Simulation summary

formula & space group & method & remark & γ_surf [J/m^2] \\
\hline
rhombohedral TlNbI6(01-15) & R3, #146 & r2SCAN+rVV10 & - & 0.17 \\
monoclinic BaLa3LuSi3O13(010) & P21, #4 & DFT (r2SCAN) & may be polar & 1.58 \\
cubic AgGa3(210) & Pm-3m, #221 & r2SCAN+rVV10 & - & 0.61 \\
orthorhombic K5Te(010) & Pmmn, #59 & DFT (r2SCAN) & - & 0.11 \\